| Compound | Space group | Case | Method | E$_{f}$ [eV per atom] | measured |
|---|---|---|---|---|---|
| pseudowollastonite-type strontium germanate | - | - | r2SCAN | -2.51 | - |
| TcSn$_{3}$Hg$_{4}$Ag$_{8}$Se$_{16}$ | Cm | - | r²SCAN+rVV10 | -0.22 | - |
| Be3As2 | Ia-3 | no spin | r²SCAN+rVV10 | -0.14 | - |
| Zr$_{2}$HfN$_{4}$ | Pnma | - | r2SCAN | -1.73 | - |
| Ga$_{7}$Ni$_{3}$ | Im-3m | - | r2SCAN | -0.31 | - |
| kotulskite (palladium monotelluride) | - | - | PBEsol | -0.38 | formation enthalpy -37.7 kJ/mol (kotulskite, 298.15 K) |
| TaHg$_{7}$Tl$_{16}$Te$_{16}$ | P1 | - | r²SCAN+rVV10 | -0.24 | - |
| NiCo$_{2}$Ge$_{2}$ | Pmma | - | PBEsol | -0.32 | - |